First-principles data

When iron-57 Mössbauer spectra of Hf-Fe-Ni-Bi compound Hf2FeNiBi2 [No. 122] is calculated with r2SCAN, the Fe isomer shift relative to α-Fe is 0.20 mm/s, the Fe quadrupole splitting is 0.05 mm/s, the main component Vzz of the EFG tensor at Fe is 0.28 ×10²¹ V/m² and the ηQ(Fe) is 0.00.
When NaLi2AcAs2 [P-3m1] is calculated with r2SCAN, the As quadrupolar coupling magnitude is 7.59 MHz and the highest As NQR frequency is 3.79 MHz.
We ran r2SCAN on InTa3(PO4)6 [No. 7] and found that its dNN(P–O) is 1.49 Å, its dNN(Ta–O) is 1.94 Å and its dNN(In–O) is 2.09 Å.
We ran r2SCAN on the Ca-Pd-Pt compound Ca3PdPt8 [No. 166] and found that its ħω_p (intraband, unscreened) is 3.60 eV, its minimum Drude plasma frequency over polarization directions is 2.42 eV, its −Re(ε)/Im(ε) at a wavelength of 633 nm is 0.47, its fraction of incident sunlight absorbed by an opaque specimen is 35 %, its luminous transmittance of a 10 nm thick film is 23 % and its spectral extent of optical hyperbolicity is 0.00 eV.
When the Sc-Mn-Ir compound Sc6MnIr5 [No. 65] is calculated with r2SCAN + SOC, the magnetic anisotropy constant K is 0.27 MJ/m³, the E_MAE is 0.35 meV per magnetic atom, the anisotropy field is 2.9 T, the magnetic hardness parameter is 2.51, the theoretical (BH)_max is 11 kJ/m³ and the spin-only magnetisation is 0.23 T.
When the La-Co-Pd compound La8Co3Pd2 [No. 12] is calculated with r2SCAN, the net spin moment is 0.00 μ_B/atom.
We ran r2SCAN on the W-Rh-Ir compound W2RhIr9 [No. 123] and found that its reflectance at 450 nm is 66 %, its reflectance at 550 nm is 67 %, its reflectance at 633 nm is 69 % and its reflectance at 650 nm is 69 %.
When Y4BiSe3 (yttrium bismuth selenide) [No. 65] is calculated with r2SCAN+rVV10, the avg. Bader charge (Y) is 1.69 e, the avg. Bader charge (Bi) is -1.74 e and the avg. Bader charge (Se) is -1.67 e.
We ran r2SCAN on the Ni-Au-Zn compound Ni6AuZn5 [No. 10] and found that its Drude plasma energy ħΩ_p is 5.19 eV, its rms band velocity at the Fermi level is 6.17 ×10⁵ m/s, its ρλ is 11.7 ×10⁻¹⁶ Ω m², its lowest plasma frequency ωp is 4.45 eV, its maximum plasma frequency is 6.40 eV and its resistivity–mean free path product along the best axis is 7.89 ×10⁻¹⁶ Ω m².
We ran r2SCAN on L12 Pt3Cd and found that its ħω_p (intraband, unscreened) is 6.39 eV, its lowest plasmon frequency is 23.15 eV, its −Re(ε)/Im(ε) at a wavelength of 633 nm is 0.53, its fraction of incident sunlight absorbed by an opaque specimen is 29 %, its luminous transmittance of a 10 nm thick film is 22 % and its mean imaginary dielectric constant ε₂ due to interband transitions at wavelengths of 800 to 2500 nm is 40.
When Y4Au9Al13 [P-6m2] is calculated with r2SCAN, the ε″ (interband, 0.5 eV) is 84, the ε″ (interband, 0.75 eV) is 62, the ε″ (interband, 1 eV) is 45, the ε″ (interband, 1.25 eV) is 29, the ε″ (interband, 1.5 eV) is 21 and the ε″ (interband, 2 eV) is 14.
When the Hf-Ti-Fe compound HfTi5Fe4 [No. 123] is calculated with r2SCAN, the ε″ (interband, 3 eV) is 30 and the ε″ (interband, 5 eV) is 10.
We ran HSE06 on brownmillerite-type Sr2MnAlO5 and found that its calculated band gap is 2.87 eV.
We ran r2SCAN on CaLaAgGe (calcium lanthanum silver germanide) [No. 216] and found that its ε″ (interband, 3 eV) is 8.5 and its ε″ (interband, 5 eV) is 6.9.
We ran r2SCAN on NaSr3RhO6 (sodium strontium rhodium oxide) [No. 167] and found that its per-atom electron population of the occupied Rh(4d) states is 6.7, its centroid of the occupied Rh 4d PDOS (EF = 0) is -4.32 eV, its per-atom electron population of the occupied O(2p) states is 5.1 and its centroid of the occupied O 2p PDOS (EF = 0) is -2.47 eV.
When C15H9F5N2O3 [No. 2] is calculated with r2SCAN+rVV10, the dNN(H–N) is 1.02 Å, the dNN(C–H) is 1.08 Å, the dNN(O–N) is 1.22 Å, the dNN(C–O) is 1.23 Å, the dNN(C–F) is 1.32 Å and the nearest-neighbour C–C distance is 1.38 Å.